Simulation summary

| compound | system | method | remark | a-axis Born effective charge averaged over the Er atoms [e] | site-averaged b-axis Born effective charge of erbium [e] | mean cc component of the Born effective charge tensor of Er [e] | a-axis Born effective charge averaged over the O atoms [e] | site-averaged b-axis Born effective charge of oxygen [e] | mean cc component of the Born effective charge tensor of O [e] |
|---|---|---|---|---|---|---|---|---|---|
| anatase-phase TiO2 in which 1 Er and 1 Ta replace Ti atoms in a cell of 16 formula units | minimum-energy configuration among those examined, symmetry P1, at zero applied stress, ideal anatase axes ordered a ≤ b | PBEsol on r²SCAN+rVV10 geometries | not checked against measurements | 4.45 | 4.22 | 4.14 | -3.15 | -3.17 | -2.78 |